Calculated properties

Crystal & Space group & Case & Theory & Result \\
\hline
ordered WS0.5Se0.5Te & No. 156 & - & rev-vdW-DF2 & calculated max. energy gap near E$_{F}$ 0.370 eV; calculated occupied-unoccupied gap 0.370 eV \\
YLuTa$_{2}$O$_{8}$ & C2 & Ir replacing Ta (IrTa) (site 1 of 2), substituted fraction x = 1/4 & mBJ & calculated max. energy gap near E$_{F}$ 1.198 eV; calculated occupied-unoccupied gap 0.937 eV \\
Ga$_{2}$S$_{2}$Te & I4$_{1}$md & Sb replacing S (SbS), substituted fraction x = 1/12 & DFT-r2SCAN & calculated max. energy gap near E$_{F}$ 1.638 eV; calculated occupied-unoccupied gap 0.000 eV \\
BaCa$_{2}$P$_{2}$ & P$\bar{3}$m1 & neutral Ba-site vacancy (VBa), periodic cell with 45 atoms & mBEEF & calculated max. energy gap near E$_{F}$ 2.004 eV; calculated occupied-unoccupied gap 0.015 eV \\
BaCrP$_{2}$O$_{7}$ & P$\bar{1}$ & Ga replacing Cr (GaCr), substituted fraction x = 1/4 & DFT-HSE06 & calculated max. energy gap near E$_{F}$ 1.856 eV; maximum spin magnetic moment on a single atom 3.350 μB \\
HgZn$_{3}$Se$_{4}$ & Pmn2$_{1}$ & P replacing Se (PSe) (site 1 of 3), substituted fraction x = 1/16 & DFT-HSE06 & calculated max. energy gap near E$_{F}$ 1.573 eV; calculated occupied-unoccupied gap 0.000 eV \\
MgCuVO$_{4}$ & Cmcm & - & WC & calculated max. energy gap near E$_{F}$ 1.450 eV; calculated occupied-unoccupied gap 1.450 eV \\
CaSn$_{2}$O$_{4}$ & Imma & - & DFT-HSE06 & calculated max. energy gap near E$_{F}$ 2.482 eV; calculated occupied-unoccupied gap 2.482 eV \\